Simulation summary

CdBe₄S₂Se₃ (No. 160) was studied in PBEsol, where its volume equals 17.7 Å³ per atom.

Within PET-OMat-S (machine-learned potential), NbW₂VC₄ (No. 35) is found to have a volume of 10.5 Å³ per atom.